DFT results

Ga2Ni2Cr in Pmma by r²SCAN -> largest site-resolved magnetic moment 3.16 μ_B, μ0M 0.00 T, abs(P(EF)) 0.00 %, energy by which FM order is favored over the best competing order -406 meV per magnetic atom